Cu3 Mg1 Ni2 in P6/mmm; r2SCAN; Ni quadrupolar coupling constant CQ (absolute value): 1.62 MHz; highest NQR transition frequency for Ni: 0.810 MHz; EFG tensor eigenvalue Vzz for Cu: 3.82 ×10²¹ V/m²; EFG asymmetry (Cu): 0.83; Cu quadrupolar coupling constant CQ (absolute value): 20.3 MHz; highest NQR transition frequency for Cu: 11.3 MHz
CsGdMo2O8 in P2/c; r2SCAN; Gd quadrupolar coupling constant CQ (absolute value): 394 MHz; highest NQR transition frequency for Gd: 197 MHz; EFG tensor eigenvalue Vzz for Mo: -7.75 ×10²¹ V/m²; EFG asymmetry (Mo): 0.39; Mo quadrupolar coupling constant CQ (absolute value): 4.12 MHz; highest NQR transition frequency for Mo: 1.20 MHz